{"compound": "α-cristobalite SiO2(101) surface with 4.9 single silanol groups per nm²", "system": "O atom (in a molecule with no bond to the surface; bonded to H and P; donating an H bond to O; one of 2 alike) of intact adsorbed BuPO3H2, adsorption density 0.61 nm⁻²", "method": "r2SCAN ΔSCF on r2SCAN+rVV10 geometries", "remark": "its lab check passed, but had no case like this", "core-level O 1s binding energy (from the vacuum level of the adsorbate-free surface, calibrated to one measured line) [eV]": 538.67, "core-level O 1s binding-energy shift (relative to the substrate's own line) [eV]": 0.70, "initial-state part of the O 1s shift (relative to the substrate's own line) [eV]": 0.37, "final-state (screening) part of the O 1s shift (relative to the substrate's own line) [eV]": 0.33}